Simulation summary

LiCrTc2O6 [R3]; r²SCAN linear response, Monte Carlo; Curie temperature from linear response 442 K
KFe5O8 [P4332]; r²SCAN linear response, Monte Carlo; Curie temperature from linear response 938 K
Mn3B4 [Immm], transition: Curie; r²SCAN linear response, Monte Carlo; Curie temperature from linear response 852 K
La2NiCoO6 [P21/c], transition: Curie; r²SCAN+U linear response, Monte Carlo; Curie temperature from linear response 416 K